At the PBE level, orthorhombic NiMnFe2B2 (#42) shows a crystal density of 7.513 g/cm3, a nearest-neighbor distance averaged over all atoms of 2.154 Å, an a-axis lattice constant of 4.251 Å, a length of lattice vector b of 7.166 Å, a c of 7.166 Å and a mean bond length between the Mn site and its 15 nearest neighbours of 2.498 Å.
According to PBE, W2PtNi (Pmmm) has a crystal density of 17.68 g/cm3, a nearest-neighbor distance averaged over all atoms of 2.628 Å, an a-axis lattice constant of 2.699 Å, a length of lattice vector b of 4.009 Å, a c of 5.395 Å and a mean bond length between the Pt site and its 12 nearest neighbours of 2.767 Å.
At the PBEsol level, orthorhombic Zn3SeTe2 (#21) shows a crystal density of 5.676 g/cm3, a nearest-neighbor distance averaged over all atoms of 2.518 Å, an a-axis lattice constant of 5.921 Å, a length of lattice vector b of 17.73 Å and a c of 5.912 Å.
At the PBE level, trigonal Pb3TlCs2I9 (#164) shows a crystal density of 4.774 g/cm3, a nearest-neighbor distance averaged over all atoms of 3.398 Å, an a-axis lattice constant of 9.009 Å, a c of 11.06 Å and a mean bond length between the Tl site and its 12 nearest neighbours of 4.439 Å.
At the r2SCAN level, monoclinic Sc4Y3N7 (#8) shows a crystal density of 5.019 g/cm3, a nearest-neighbor distance averaged over all atoms of 2.278 Å, an a-axis lattice constant of 14.45 Å, a length of lattice vector b of 3.311 Å, a c of 8.126 Å and an angle β between the conventional lattice vectors a and c of 112.1 deg.
According to PBEsol, NaSr2O6Br (Fm-3m) has a crystal density of 5.008 g/cm3, a nearest-neighbor distance averaged over all atoms of 2.028 Å, an a-axis lattice constant of 7.917 Å and a mean bond length between the Br site and its 6 nearest neighbours of 1.786 Å.
At the PBE level, tetragonal ordered Cs0.5Na0.5Au (#123) shows a crystal density of 7.394 g/cm3, a nearest-neighbor distance averaged over all atoms of 3.202 Å, an a-axis lattice constant of 3.926 Å, a c of 8.013 Å and a mean bond length between the Na site and its 8 nearest neighbours of 3.144 Å.
At the LDA level, cubic K2TeCl6 (#225) shows a crystal density of 3.000 g/cm3, a nearest-neighbor distance averaged over all atoms of 2.715 Å, an a-axis lattice constant of 9.749 Å and a mean bond length between the K site and its 12 nearest neighbours of 3.447 Å. In the lab, it shows a = 10.16 Å (K2PtCl6 type (J1_1)). In the lab, K2TeCl6 (phase not stated) shows a density of 2.645 g/cm³.
At the PBEsol level, cubic AlAu2Mn (#225) shows a crystal density of 12.68 g/cm3, a nearest-neighbor distance averaged over all atoms of 2.725 Å, an a-axis lattice constant of 6.293 Å and a mean bond length between the Au site and its 8 nearest neighbours of 2.725 Å. In the lab, it shows a = 6.36 Å (L21, 298 K).
At the r2SCAN level, cubic SnAuCdLi (#216) shows a crystal density of 9.407 g/cm3, a nearest-neighbor distance averaged over all atoms of 2.922 Å, an a-axis lattice constant of 6.747 Å and a mean bond length between the Cd site and its 8 nearest neighbours of 2.922 Å.
At the PBE level, β-quartz GeO2 shows a crystal density of 3.441 g/cm3, an a-axis lattice constant of 5.426 Å and a c of 5.941 Å. Experimentally, GeO2 (amorphous) has a density of 3.63 g/cm³ (290 K).
According to PBE, rock-salt BaSe has a crystal density of 4.809 g/cm3, a nearest-neighbor distance averaged over all atoms of 3.342 Å, an a-axis lattice constant of 6.685 Å and a mean bond length between the Se site and its 6 nearest neighbours of 3.342 Å. When it is measured, the density is 5.02 g/cm³ (cubic, 298 K) and a = 6.59 Å (rock salt).